DFT results

Formula & Space group & System & Method & Result \\
\hline
Au4Si4Y3 & No. 71 & neutral Si-on-Au antisite (Si_Au) (4-fold site), 33-atom cell, from the pure elements & PET-OMat-S (machine-learned potential) & defect formation energy 0.86 eV \\
GeSi3 & No. 115 & (100) surface, 9.7 Å film, hydrogen-capped & HSEsol & ionization potential 4.96 eV \\